Calculations on Au substituting for Mg in MgZn3Si2O8 (Imm2) (1 in 4) with LDA (remark: doubtful: it includes the strain energy of another functional's geometry) yield a substitutional energy of 7.88 eV.
Calculations on a Si(Tl) center in TlKTe5 (Cm) (1 in 4) with PBEsol yield a substitutional energy of 1.34 eV.
With r2SCAN, we obtain for a Ga(Zn) center (site 1 of 3) in Zn2HgO3 (Fdd2) (1 in 8) a substitutional energy of -1.18 eV.
With MACE-MPA-0 (machine-learned potential), we obtain for Hf substituting for Nb in KNbO3 (Fd-3m) (1 in 8) a substitutional energy of -2.01 eV.
Calculations on a Sr(Ca) center in Zn3RuCa2 (R-3m) (1 in 8) with PBEsol yield a substitutional energy of 0.52 eV.
With rev-vdW-DF2, we obtain for an Al(Mg) center in Au6NiMg (P4/mmm) (1 in 4) (remark: doubtful: it includes the strain energy of another functional's geometry) a substitutional energy of 0.57 eV.
With PET-MAD-S 1.6 (machine-learned potential), we obtain for Cd substituting for Zn in MgAgZn (P-6m2) (1 in 12) a substitutional energy of 0.20 eV.
With mBEEF, we obtain for a Sn(La) center in TaLaBa2O6 (R-3) (1 in 4) (remark: doubtful: it includes the strain energy of another functional's geometry) a substitutional energy of 6.47 eV.